Calculations on orthorhombic Sc3AlO6 (Cmc21, No. 36) (T = 300 K) with r²SCAN yield a median phonon MFP for thermal transport of 18 nm, a v_median of heat-carrying phonons of 4.2 km s⁻¹ and a median τ_ph (heat carriers) of 3.2 ps.
Calculations on monoclinic Mn2CrSe3S (Cm, No. 8) (T = 600 K) with r²SCAN yield a median phonon MFP for thermal transport of 4.9 nm, a v_median of heat-carrying phonons of 2.1 km s⁻¹ and a median τ_ph (heat carriers) of 2.3 ps.
With r²SCAN+rVV10, we obtain for MnIn2Se2S2 (C2) (at 300 K) a median phonon MFP for thermal transport of 76 nm, a v_median of heat-carrying phonons of 1.9 km s⁻¹ and a median τ_ph (heat carriers) of 35 ps.
With r²SCAN, we obtain for CaLa2PtO6 (P21/c) (at 300 K) a median phonon MFP for thermal transport of 34 nm, a v_median of heat-carrying phonons of 2.7 km s⁻¹ and a median τ_ph (heat carriers) of 11 ps.
With r²SCAN, we obtain for trigonal Ca5Ta4O15 (P-3c1, No. 165) (T = 600 K) a median phonon MFP for thermal transport of 11 nm, a v_median of heat-carrying phonons of 3.0 km s⁻¹ and a median τ_ph (heat carriers) of 3.6 ps.
Calculations on Ac2BiIrO8 (P-1) (at 600 K) with r²SCAN yield a median phonon MFP for thermal transport of 21 nm, a v_median of heat-carrying phonons of 2.2 km s⁻¹ and a median τ_ph (heat carriers) of 8.4 ps.
Calculations on GeSi (P-6m2) (at 300 K) with r²SCAN yield a median phonon MFP for thermal transport of 800 nm, a v_median of heat-carrying phonons of 3.4 km s⁻¹ and a median τ_ph (heat carriers) of 220 ps.
Calculations on BiMn3(BO3)4 (C2) (at 300 K) with r²SCAN+U yield a median phonon MFP for thermal transport of 12 nm, a v_median of heat-carrying phonons of 2.6 km s⁻¹ and a median τ_ph (heat carriers) of 6.8 ps.
Calculations on VAl10 (Fd-3m) (at 300 K) with r²SCAN yield a median phonon MFP for thermal transport of 18 nm, a v_median of heat-carrying phonons of 3.9 km s⁻¹ and a median τ_ph (heat carriers) of 3.9 ps.
Calculations on orthorhombic HgCdS2 (Pna21, No. 33) (T = 300 K) with r²SCAN+rVV10 yield a median phonon MFP for thermal transport of 6.0 nm, a v_median of heat-carrying phonons of 1.4 km s⁻¹ and a median τ_ph (heat carriers) of 4.6 ps.
With r²SCAN, we obtain for cubic LiCa4B3N6 (Im-3m, No. 229) (T = 600 K) a median phonon MFP for thermal transport of 4.3 nm, a v_median of heat-carrying phonons of 3.8 km s⁻¹ and a median τ_ph (heat carriers) of 1.1 ps.
Calculations on rhombohedral MgIn4SnSe8 (R3m, No. 160) (T = 300 K) with r²SCAN+rVV10 yield a median phonon MFP for thermal transport of 47 nm, a v_median of heat-carrying phonons of 1.9 km s⁻¹ and a median τ_ph (heat carriers) of 26 ps.
With r²SCAN, we obtain for tetragonal GdBi2O4Br (P4/mmm, No. 123) (T = 300 K) a median phonon MFP for thermal transport of 38 nm, a v_median of heat-carrying phonons of 2.0 km s⁻¹ and a median τ_ph (heat carriers) of 17 ps.
With r²SCAN+rVV10, we obtain for orthorhombic Mg4Te3S (Pmn21, No. 31) (T = 300 K) a median phonon MFP for thermal transport of 130 nm, a v_median of heat-carrying phonons of 1.8 km s⁻¹ and a median τ_ph (heat carriers) of 63 ps.
Calculations on monoclinic FeTaTe3 (P21/m, No. 11) (T = 600 K) with r²SCAN+rVV10 yield a median phonon MFP for thermal transport of 22 nm, a v_median of heat-carrying phonons of 1.6 km s⁻¹ and a median τ_ph (heat carriers) of 13 ps.
Calculations on Cd2Ge2AsP3 (C2) (at 600 K) with r²SCAN yield a median phonon MFP for thermal transport of 140 nm, a v_median of heat-carrying phonons of 2.6 km s⁻¹ and a median τ_ph (heat carriers) of 47 ps.
Calculations on CuPt-type InGaAs2 (T = 600 K) with r²SCAN+rVV10 yield a median phonon MFP for thermal transport of 65 nm, a v_median of heat-carrying phonons of 2.3 km s⁻¹ and a median τ_ph (heat carriers) of 32 ps.
Calculations on orthorhombic SrZn2Ti2O7 (Imm2, No. 44) (T = 300 K) with r²SCAN yield a median phonon MFP for thermal transport of 31 nm, a v_median of heat-carrying phonons of 3.5 km s⁻¹ and a median τ_ph (heat carriers) of 8.2 ps.
Calculations on HgCdTe2 (P-4m2) (at 300 K) with r²SCAN+rVV10 yield a median phonon MFP for thermal transport of 9.8 nm, a v_median of heat-carrying phonons of 1.3 km s⁻¹ and a median τ_ph (heat carriers) of 7.1 ps.
With r²SCAN+U, we obtain for Cr3O4 (I41/amd) (at 300 K) a median phonon MFP for thermal transport of 120 nm, a v_median of heat-carrying phonons of 3.8 km s⁻¹ and a median τ_ph (heat carriers) of 25 ps.
Calculations on tetragonal Zn2SnSiN4 (I-4, No. 82) (T = 300 K) with r²SCAN yield a median phonon MFP for thermal transport of 280 nm, a v_median of heat-carrying phonons of 3.9 km s⁻¹ and a median τ_ph (heat carriers) of 62 ps.
Calculations on tetragonal Cu2MoS4 (P-42m, No. 111) (T = 300 K) with r²SCAN+rVV10 yield a median phonon MFP for thermal transport of 44 nm, a v_median of heat-carrying phonons of 2.4 km s⁻¹ and a median τ_ph (heat carriers) of 16 ps.
With r²SCAN, we obtain for tetragonal CuIn2PS2 (I-4m2, No. 119) (T = 600 K) a median phonon MFP for thermal transport of 79 nm, a v_median of heat-carrying phonons of 2.3 km s⁻¹ and a median τ_ph (heat carriers) of 34 ps.
Calculations on rhombohedral Rb4LaCe3S8 (R-3m, No. 166) (T = 600 K) with r²SCAN+rVV10 yield a median phonon MFP for thermal transport of 13 nm, a v_median of heat-carrying phonons of 2.1 km s⁻¹ and a median τ_ph (heat carriers) of 5.5 ps.